{"compound": "bare, unpassivated (001) surface of the monoclinic polymorph of HfO2", "system": "surface Hf atom (bonded to 6 O; 0.8 Å below the adsorbate-free surface's top heavy atom) beside intact adsorbed AlMe2(OiPr), coverage 0.95 per nm²", "method": "r²SCAN on r²SCAN+rVV10 geometries", "remark": "the surface is metastable, as it has a lower form; at best metastable, as a reacted form is lower; a bond of the surface opens", "Bader charge of Hf (ground state) [e]": 2.65, "Bader charge of Hf (with the core hole, counting its charge) [e]": 2.79}
{"compound": "clean β-Si3N4(0001) slab", "system": "Hf atom (bonded to 3 N and C, and to 3 N of the surface) of intact adsorbed HfCp(NMe2)3, coverage 0.67 per nm²", "method": "r²SCAN on r²SCAN+rVV10 geometries", "remark": "the surface is metastable, as it has a lower form; partly dissociated, with a bond stretched by over 18%; at best metastable, as a reacted form is lower", "Bader charge of Hf (ground state) [e]": 2.42}
{"compound": "hydroxylated (-111) surface of monoclinic ZrO2 with 4.5 bridging OH groups per nm²", "system": "Hf atom (in C4H13HfN2O; bonded to 2 N and O, and to 2 O of the surface) of the adsorbed product of the step O-Hf(NMe2)3* + H2O → O-Hf(NMe2)2(OH)* + HNMe2 (earlier: Hf(NMe2)4 binds at O-H and loses NMe2 as HNMe2), coverage 0.75 per nm²", "method": "r²SCAN on r²SCAN+rVV10 geometries", "remark": "the product may have lower forms", "Bader charge of Hf (ground state) [e]": 2.46, "Bader charge of Hf (with the core hole, counting its charge) [e]": 2.53, "adsorbate's gain of Bader electrons with the core hole (which overstates the charge transfer)": 0.40}
{"compound": "TaSi2 (tantalum disilicide)", "space_group": "#180", "system": "substitutional Hf impurity at the Ta site (HfTa)", "method": "DFT-r2SCAN", "Bader charge of Hf [e]": 1.35, "magnetic moment of Hf [μB]": 0, "relaxation volume [Å³]": 4.1, "shortest Hf-Si distance [Å]": 2.63, "shortest Hf-Ta distance [Å]": 3.23}
{"compound": "HfZrO4", "space_group": "Pc", "system": "Sc on Hf's site next to interstitial H, polar orthorhombic phase, Hf and Zr in alternate (001) planes, charge -2, atom: Hf with 1 H at 2.00 Å and 7 O at 2.07 to 2.43 Å, 2.0 Å from the defect", "method": "DFT-r2SCAN", "Bader charge of Hf (ground state) [e]": 2.59, "change in the Bader charge of Hf (from the perfect crystal) [e]": -0.07}
{"compound": "Mo(110)/m-HfO2(010)/Mo(110) stack with 5.6 extra O atoms per nm²", "system": "Hf atom (bonded to 7 O at 1.98 to 2.31 Å; bonded to the added O; 2.7 Å into the monoclinic HfO2(010) from the electrode's outer plane) at interstitial O (1.5 Å outside the electrode's outer plane) in a stack", "method": "DFT-r2SCAN", "remark": "one small model of the interface", "Bader charge of Hf (ground state) [e]": 2.67, "gain of electrons on the atom with a core hole (in the bands within about 1 eV of the Fermi level)": 0.38}
{"compound": "MoSi2 (moly disilicide)", "space_group": "#139", "system": "substitutional Hf impurity at the Si site (HfSi)", "method": "DFT-r2SCAN", "Bader charge of Hf [e]": 1.43, "magnetic moment of Hf [μB]": 0, "relaxation volume [Å³]": 11.2, "shortest Hf-Mo distance [Å]": 2.67, "shortest Hf-Si distance [Å]": 2.68}
{"compound": "ZrN", "space_group": "Fm-3m", "system": "Hf migration by the vacancy mechanism, on Zr's site, paired with a vacancy of Zr", "method": "DFT-r2SCAN", "Bader charge of Hf (at the transition state) [e]": 2.10, "magnetic moment of Hf (at the transition state) [μB]": 0, "relaxation volume (at the transition state) [Å³]": 4.0, "shortest Hf-N distance (at the transition state) [Å]": 2.00}
{"compound": "α-cristobalite SiO2 (101) with a trimethylsiloxy grafting density of 2.4 nm⁻² and a surface OH density of 2.4 nm⁻²", "system": "Hf atom (in a molecule with no bond to the surface; bonded to 4 O) of intact adsorbed Hf(OMe)4, coverage 0.61 per nm²", "method": "r²SCAN on r²SCAN+rVV10 geometries", "remark": "one of several forms of this termination", "Bader charge of Hf (ground state) [e]": 2.55, "Bader charge of Hf (with the core hole, counting its charge) [e]": 2.70, "adsorbate's gain of Bader electrons with the core hole (which overstates the charge transfer)": 0.09}
{"compound": "TiC (titanium monocarbide)", "space_group": "#225", "system": "substitutional Hf impurity at the Ti site (HfTi)", "method": "DFT-r2SCAN", "Bader charge of Hf [e]": 2.01, "magnetic moment of Hf [μB]": 0, "shortest Hf-C distance [Å]": 2.22}
{"compound": "IrAl", "space_group": "#221", "system": "Hf diffusion via vacancies, starting from Hf on Ir's site and a vacancy of Ir, whose lowest pair has Hf moved to Al's site", "method": "DFT-r2SCAN", "Bader charge of Hf (in the lowest state) [e]": 1.73, "magnetic moment of Hf (in the lowest state) [μB]": 0, "relaxation volume (in the lowest state) [Å³]": 5.1, "shortest Hf-Ir distance (in the lowest state) [Å]": 2.61, "shortest Hf-Al distance (in the lowest state) [Å]": 2.76}
{"compound": "bare MgO(100)", "system": "Hf atom (bonded to 4 N, and to O of the surface) of intact adsorbed Hf(NEtMe)4, coverage 0.71 per nm²", "method": "r²SCAN on r²SCAN+rVV10 geometries", "Bader charge of Hf (ground state) [e]": 2.40, "Bader charge of Hf (with the core hole, counting its charge) [e]": 2.38, "adsorbate's gain of Bader electrons with the core hole (which overstates the charge transfer)": 0.21}
{"compound": "Si(111)-2×2 with adatoms plus rest atoms, clean", "system": "Hf atom (bonded to 4 Cl, and to Si of the surface) of intact adsorbed HfCl4, coverage 0.65 per nm²", "method": "r²SCAN on r²SCAN+rVV10 geometries", "remark": "the real surface's full reconstruction is left out; partly dissociated, with a bond stretched by over 18%; at best metastable, as a reacted form is lower", "Bader charge of Hf (ground state) [e]": 2.15}
{"compound": "bare cubic TaN(100), distorted", "system": "Hf atom (bonded to 4 N, and to N of the surface) of intact adsorbed Hf(NEtMe)4, coverage 0.65 per nm²", "method": "r²SCAN on r²SCAN+rVV10 geometries", "remark": "the thin slab distorts; the surface is metastable, as it has a lower form", "Bader charge of Hf (ground state) [e]": 2.30, "Bader charge of Hf (with the core hole, counting its charge) [e]": 2.05, "adsorbate's gain of Bader electrons with the core hole (which overstates the charge transfer)": 1.07}
{"compound": "bare Ru(0001) slab", "system": "Hf atom (bonded to H and 8 C, and to 4 Ru of the surface) of intact adsorbed HfCp2Me2, coverage 0.99 per nm²", "method": "r²SCAN on r²SCAN+rVV10 geometries", "remark": "partly dissociated, with a bond stretched by over 18%", "Bader charge of Hf (ground state) [e]": 1.85, "Bader charge of Hf (with the core hole, counting its charge) [e]": 1.51, "adsorbate's gain of Bader electrons with the core hole (which overstates the charge transfer)": 1.15}